According to r²SCAN+rVV10, Cs2Hg3I8·H2O (Cm) has an E_f of -0.85 eV/atom.

According to r²SCAN+U, Mn3(BO3)2 (Pnnm, No. 58) has an E_f of -2.36 eV/atom.

At the r²SCAN+rVV10 level, TeS2 (C2, No. 5) shows an E_f of 0.04 eV/atom.

According to r²SCAN+rVV10, Mg(OH)2 (Cmc21, No. 36) has an E_f of -1.87 eV/atom. In the lab, Mg(OH)2 (trigonal, P-3m1) shows a formation enthalpy of -924.7 kJ/mol (298 K).